Calculated properties

Formula  Case  Method  Remark  Result
hydroxylated wurtzite ZnO(0001), with 5.6 bridging OH per nm²  surface Zn atom (bonded to 3 O, and to Cl of the adsorbate; 1.4 Å below the adsorbate-free surface's top heavy atom; one of 3 alike) beside reacted BCl3 (split into BCl (on O) and 2 × Cl (on Zn)), coverage 0.92 per nm²  HSE06 ΔSCF on r2SCAN+rVV10 geometries  its lab check passed, but had no case like this; the slab has an unscreened polarization field; the slab's own field lowers the top's lines by roughly 0.2 eV against the substrate's; other products may be lower  core-level Zn 2p3/2 binding-energy shift (relative to the substrate's own line) 0.48 eV
bare amorphous InGaZnO4 substrate  surface Zn atom (bonded to 3 O, and to Cl of the adsorbate; 1.7 Å below the adsorbate-free surface's top heavy atom) beside reacted SiH2Cl2 (split into ClH2Si (on O and Zn) and Cl (on Ga)), coverage = 0.86/nm2  r2SCAN ΔSCF on r2SCAN+rVV10 geometries  its lab check passed, but had no case like this; one small patch, and a learned potential made the glass; other products may be lower  core-level Zn 2p3/2 binding-energy shift (relative to the substrate's own line) 0.51 eV; initial-state part of the Zn 2p3/2 shift (relative to the substrate's own line) 0.42 eV; final-state (screening) part of the Zn 2p3/2 shift (relative to the substrate's own line) 0.09 eV